Computed values

* Ge1 Se1, freestanding sheet: LDA unit-cell parameter a 3.717 Å, unit-cell edge length b 10.09 Å, average nearest-neighbour interatomic distance 2.535 Å, vertical height h between the lowest and highest atoms 2.884 Å, minimum first-shell coordination distance d_min of Se 2.535 Å, longest Se–neighbour distance in the first coordination sphere 2.588 Å
* tetragonal lanthanum aluminum selenide (LaAlSe3) (I-4m2): GGA-PBEsol unit-cell parameter a 4.121 Å, lattice constant c 17.11 Å, density 4.603 g/cm3, average nearest-neighbour interatomic distance 2.632 Å
* orthorhombic O3 Si1 Zn1 (Ibam), +2.4% strain applied along the [001] axis: GGA-PBE unit-cell parameter a 9.438 Å, unit-cell edge length b 10.79 Å, lattice constant c 5.665 Å, density 3.258 g/cm3, average nearest-neighbour interatomic distance 1.706 Å, minimum first-shell coordination distance d_min of Si 1.635 Å; vs experimental value: unstrained O3 Si1 Zn1 (amorphous): density = 3.86 g/cm³ (glass)
* MnCr2S4 (C2/m): GGA-PBEsol unit-cell parameter a 12.42 Å, unit-cell edge length b 3.407 Å, lattice constant c 5.924 Å, density 4.328 g/cm3, average nearest-neighbour interatomic distance 2.344 Å, conventional-cell β 118.4 °
* tetragonal As3 In4 P1 (P-4m2): GGA-PBEsol unit-cell parameter a 4.260 Å, lattice constant c 12.05 Å, density 5.428 g/cm3, average nearest-neighbour interatomic distance 2.602 Å
* Ga4Se3S (P3m1), +1% biaxial strain in the (0001) plane: PBE+D3(BJ) unit-cell parameter a 3.775 Å, lattice constant c 15.63 Å, density 4.717 g/cm3, average nearest-neighbour interatomic distance 2.451 Å, minimum first-shell coordination distance d_min of S 2.405 Å, longest S–neighbour distance in the first coordination sphere 2.405 Å
* orthorhombic C1 Hf4 N3 (Pmmm): GGA-PBE unit-cell parameter a 3.234 Å, unit-cell edge length b 4.550 Å, lattice constant c 6.463 Å, density 13.41 g/cm3, average nearest-neighbour interatomic distance 2.268 Å, minimum first-shell coordination distance d_min of Hf 2.265 Å
* brookite TiO2 (Pbca), (001)-plane biaxial strain: -1.2%: GGA-PBEsol unit-cell parameter a 5.069 Å, unit-cell edge length b 9.074 Å, lattice constant c 5.516 Å, density 4.182 g/cm3, average nearest-neighbour interatomic distance 1.874 Å, minimum first-shell coordination distance d_min of O 1.859 Å; vs experimental value: TiO2 (oP24, Pbca): a = 9.19 Å (on the paper's own axes); unstrained TiO2 (brookite, Pbca): density = 4.14 g/cm³
* rhombohedral Co3Cu3Sn2 intermetallic (R-3m): GGA-PBE unit-cell parameter a 4.296 Å, lattice constant c 20.71 Å, density 9.103 g/cm3, average nearest-neighbour interatomic distance 2.535 Å
* hexagonal rubidium sodium selenide (Rb5NaSe3) (P-62m): GGA-PBE unit-cell parameter a 9.362 Å, lattice constant c 5.059 Å, density 2.971 g/cm3, average nearest-neighbour interatomic distance 3.186 Å
* trigonal Ga1 In3 S2 Se2 (P3m1), 3 GPa: PBE+D3(BJ) unit-cell parameter a 3.814 Å, lattice constant c 15.56 Å, density 5.392 g/cm3, average nearest-neighbour interatomic distance 2.523 Å, minimum first-shell coordination distance d_min of Ga 2.476 Å, longest Ga–neighbour distance in the first coordination sphere 2.588 Å
* tetragonal CoCu2 intermetallic (I4/mmm), (110)-plane biaxial strain: -1%: GGA-PBEsol unit-cell parameter a 2.465 Å, lattice constant c 10.92 Å, density 9.319 g/cm3, average nearest-neighbour interatomic distance 2.465 Å, minimum first-shell coordination distance d_min of Co 2.465 Å, longest Co–neighbour distance in the first coordination sphere 2.525 Å
* Mg2SnSiO6 (R3), +1.5% biaxial strain in the (0001) plane: GGA-PBE unit-cell parameter a 5.162 Å, lattice constant c 13.67 Å, density 4.600 g/cm3, average nearest-neighbour interatomic distance 1.911 Å, minimum first-shell coordination distance d_min of O 1.805 Å, longest O–neighbour distance in the first coordination sphere 2.180 Å
* Ti7C2N5 (C2/m), C2/m order with 52% unlike pairs: GGA-PBEsol unit-cell parameter a 9.492 Å, unit-cell edge length b 4.225 Å, lattice constant c 6.696 Å, density 5.360 g/cm3, average nearest-neighbour interatomic distance 2.103 Å, conventional-cell β 98.07 °
* NbVZn6 (P4/mmm), +3% biaxial strain in the (001) plane: GGA-PBE unit-cell parameter a 4.000 Å, lattice constant c 7.504 Å, density 7.414 g/cm3, average nearest-neighbour interatomic distance 2.723 Å, minimum first-shell coordination distance d_min of V 2.703 Å, longest V–neighbour distance in the first coordination sphere 2.829 Å
* Pb2ZrTiO6 (I4mm): GGA-PBEsol unit-cell parameter a 5.669 Å, lattice constant c 8.297 Å, density 8.090 g/cm3, average nearest-neighbour interatomic distance 2.051 Å, minimum nearest-neighbour distance for Pb 2.545 Å